| Formula | Space group | System | Functional | Remark | A_iso(⁶⁹Ga) [MHz] | Axial hyperfine coupling constant b of ⁶⁹Ga (with A∥ = a + 2b) [MHz] |
|---|---|---|---|---|---|---|
| GaN (gallium(III) nitride) | - | complex formed by a Zn dopant on a Ga site and an As dopant on a N site (Zn_Ga–As_N), charge 0, spin 1/2, about Cs symmetry, nucleus: Ga with 3 N at 1.92 to 1.93 Å and 1 As at 2.29 Å, 2.29 Å from the atom with the most spin | PBEsol on HSE06 geometries | the isotropic part lacks core polarization | -28.3 | 2.92 |
| beta-gallia | C2/m | complex formed by a Ti dopant on a Ga site and an Al dopant on a Ga site (Ti_Ga–Al_Ga), charge 0, spin 1/2, on the Ga site with 6 O at a mean 2.00 Å and the Ga site with 6 O at a mean 2.00 Å, about C1 symmetry, nucleus: Ga with 4 O at 1.83 to 1.87 Å, 3.29 Å from the atom with the most spin | PBEsol on HSE06 geometries | rough, as it's sensitive to the k-mesh; the isotropic part lacks core polarization | 22.4 | 1.21 |